{"formula": "diamond cubic silicon", "sg": "No. 227", "case": "silicon–bismuth defect pair (Si_i–Bi_Si), net spin 0 μB at charge +1 and 1 μB at charge 0, in a metastable form at charge +1", "xc": "HSE06", "remark": "it has rearranged away from the named sites; such values missed their lab check", "luminescence band width at 0 K for capture of an electron by the defect with charge +1 [eV]": 0.05, "photoluminescence linewidth at 0 K for recombination of a valence-band hole with the defect in charge state 0 [eV]": 0.05}
{"formula": "zincblende indium phosphide", "sg": "No. 216", "case": "indium-on-phosphorus antisite defect (In_P), net spin 2 μB at charge +2 and 3 μB at charge +1", "xc": "HISS", "remark": "the spin is unsure; such values missed their lab check", "luminescence band width at 0 K for capture of an electron by the defect with charge +2 [eV]": 0.22}
{"formula": "zincblende SiGe", "case": "oxygen–hydrogen defect pair (O_i–H_i), an ordered alloy, net spin 0 μB at charge +1 and 1 μB at charge 0, in a metastable form at charge 0", "xc": "HSE06", "remark": "one charge is never the lowest (negative U); one charge would lose its carrier to a band; depends on the cell's size; such values missed their lab check", "photoluminescence linewidth at 0 K for recombination of a valence-band hole with the defect in charge state 0 [eV]": 0.06}
{"formula": "HZO (HfZrO4)", "sg": "No. 7", "case": "nitrogen at an interstitial site (N_i), net spin 0 μB at charge -1 and 1 μB at charge -2", "xc": "HSE06", "remark": "one charge is never the lowest (negative U); the host also self-traps holes; such values missed their lab check", "photoluminescence linewidth at 0 K for recombination of a valence-band hole with the defect in charge state -2 [eV]": 0.70}